DFT results

Cr-Pt-Ga compound CrPt₄Ga₂ (P1̄), (010) surface plane | RPBE | adsorption energy of H by RPBE: -0.15 eV | adsorption energy of OH by RPBE: 0.07 eV | adsorption energy of H less that of OH by RPBE: -0.22 eV